bulk SiGe (F-43m) in which 0.926% of the germanium sites are occupied by boron (impurity density 2.2×10²⁰ cm⁻³), ordered alloy host at its undoped r2SCAN lattice constants, with a periodic neutral impurity array by r2SCAN (remark: not checked against measurements) → change in the hole Fermi energy due to spin-orbit coupling (measured down from the valence band edge, rigid-band undoped host, same hole count) 0.051 eV